Calculated properties

Formula	Symmetry	Functional	Theoretical band gap [eV]
CdCs2Te2	Ibam	rev-vdW-DF2	1.78